[r2SCAN + transition-state theory with r2SCAN vibrations] ZrSi (Cmcm), Si vacancy (remark: this method missed its lab check on diffusion in compounds): log10(D_defect,a / cm² s⁻¹) at 300 °C = -34.7
[PBE0-D3(BJ)//ωB97X-D3(BJ)] the gas-phase dissociative ionization e⁻ + SiMeF3 → SiMeF2⁺ + F + 2 e⁻ (remark: not checked against measurements): 0 K thermochemical threshold energy = 14.53 eV
[DFT-HSE06] O6Pb2TiZr (R3m), Ga substituting for Pb, Wyckoff 3a site, 9-fold coordinated by O, mean neighbour distance 2.77 Å (remark: not checked against measurements): upper limit of the stable charge-state range = 1 e, lowest stable charge state q = -1 e
[CCSD(T)//ωB97X-D3(BJ)] gas-phase CF3⁺ formation via e⁻ + SiH3(CF3) → SiH3 + CF3⁺ + 2e⁻ (remark: not checked against measurements): 0 K thermochemical threshold energy = 12.68 eV
[DFT-r2SCAN] amorphous oxide with a metal composition of In:Ga:Zn = 2:2:1, Ga atom (neighbours O at 1.83, 1.93, 1.93, 2.00 and 2.09 Å; nearest metal In at 3.06 Å; 4.19 Å from the defect) at interstitial H (charge 0; as H on metal; nearest metals Zn at 1.7 Å, Ga at 1.9 Å, In at 2.9 Å, Ga at 3.1 Å and In at 3.1 Å) (remark: a learned potential made the glass; the structure isn't a minimum in HSE06; this method's Ga and In couplings were 30 to 70% too small in two measured radicals; the isotropic part lacks core polarization; this form is never the stable one in HSE06): ⁶⁹Ga isotropic hyperfine coupling constant = -32.4 MHz, principal hyperfine parameter Aii(⁶⁹Ga), smallest by absolute value = -30.7 MHz, gallium-69 principal hyperfine parameter A of intermediate magnitude = -33.1 MHz, largest-magnitude principal value of the ⁶⁹Ga hyperfine tensor = -33.5 MHz
[DFT (LDA)] 8-formula-unit BaZrO3 perovskite supercell with 1 Ca substituted for Ba, stress-free, space group Pm, pseudocubic axes a ≤ b ≤ c (remark: not checked against measurements): length of lattice vector a = 4.121 Å, unit-cell dimension b = 4.127 Å, length of lattice vector c = 4.153 Å, unit-cell volume per formula unit (V/Z) = 70.63 Å^3, average M–X–M angle between connected octahedra = 167.3 deg, maximum deviation of the cell angles from 90° = 0.1 deg
[DFT-r2SCAN] amorphous InGaZnO4 of low density (5.53 g/cm³), O atom (bonded to 1 Ga and 2 Zn; 3.42 Å from the defect) at interstitial H (charge +1; as a hydroxyl; nearest metals In at 2.6 Å, Zn at 2.7 Å, In at 2.8 Å, Ga at 3.0 Å and In at 3.1 Å) (remark: such values missed their lab check; a learned potential made the glass): ¹⁷O QCC (C_Q) = 3.74 MHz, quadrupole asymmetry parameter η = 0.48
[B3LYP-D4/C-PCM with no outer waters] aqueous [Zr(C2F3O2)(OH)3(H2O)2], distorted octahedral, singlet, ligand bound by 1 carboxyl O; ligand, in any protonation state: trifluoroacetate: distance from the Zr center to the coordinated carboxyl oxygen = 2.235 Å, shortest Zr–OH bond length = 1.991 Å, greatest zirconium–oxygen distance to coordinated OH⁻ = 1.996 Å, length of the shortest Zr–OH₂ bond = 2.297 Å, longest Zr–water bond distance = 2.343 Å
[DFT-r2SCAN] an extra Sn atom in amorphous sp²-bonded BN, charge +1, mean over cells' lowest sites (remark: this method missed its lab check; the glass is a bond-switching model; charge or spin leaves the guest in some cells): nearest-neighbour distance from Sn = 2.13 Å
[DFT-r2SCAN] amorphous oxide with a metal composition of In:Ga:Zn = 1:1:2, O atom (bonded to 3 In and 1 Zn; 2.14 Å from the defect) at an O vacancy (charge +2; the missing O was bonded to 3 In and 1 Zn; nearest metals In at 2.1 Å, In at 2.2 Å, Zn at 2.4 Å, In at 2.8 Å and Zn at 3.5 Å) (remark: such values missed their lab check; a learned potential made the glass; includes a lasting rearrangement of the glass): ¹⁷O QCC (C_Q) = 1.34 MHz, quadrupole asymmetry parameter η = 0.20
[rev-vdW-DF2] SiIN(C(CH3)(NCH(CH3)2))(CH(CH3)2) adsorbed on Ni-terminated δ-Ni2Si(100) (axes b < a < c): N-Si bond length of the adsorbed species = 1.78 Å, Si-I bond length of the adsorbed species = 2.86 Å
[HSE06 ΔSCF on r2SCAN geometries] amorphous oxide with a metal composition of In:Ga:Zn = 1:3:6, Ga atom (neighbours O at 1.79, 1.83, 1.84 and 1.91 Å; nearest metal Ga at 3.03 Å), melt-quench model no. 3, without defects (remark: not checked against measurements; a learned potential made the glass): Ga 2p binding energy relative to the average for gallium in the defect-free film = -0.12 eV
[r2SCAN+rVV10] H2O2 adsorbed on 4H-SiC(0001), with one H on each top Si atom, coverage 1.02 per nm², intact (remark: at best metastable, as a reacted form is lower in r2SCAN+rVV10): Q_Bader(adsorbate), net = -0.02 e, VL shift upon adsorption = 0.09 eV
[DFT-r2SCAN] amorphous In-Ga-Zn oxide (In:Ga:Zn = 5:1:3), O atom (bonded to 2 In and 2 Zn at 1.91 to 2.17 Å), defect-free, quenched sample 4 (remark: such values missed their lab check; a learned potential made the glass): ¹⁷O QCC (C_Q) = 1.99 MHz, quadrupole asymmetry parameter η = 0.37
[LAK on r2SCAN geometries] amorphous oxide with a metal composition of In:Ga:Zn = 4:2:3, O atom (bonded to 1 In and 3 Zn at 1.93 to 2.32 Å), melt-quench model no. 4, without defects (remark: such values missed their lab check; a learned potential made the glass): ¹⁷O QCC (C_Q) = 2.84 MHz
[PBEsol ΔSCF on r2SCAN+rVV10 geometries] NH2- and NH-covered beta-phase Si3N4(0001) (6.0 and 6.0 per nm², respectively), Br atom (bonded to Br) of intact adsorbed Br2, areal coverage of 0.67 per square nanometer (remark: not checked against measurements; less sure, as electrons probably drifted into a level that the hole pulls down): Br 3d5/2 binding energy shift relative to Br bonded to Br in gas-phase Br2 = -4.74 eV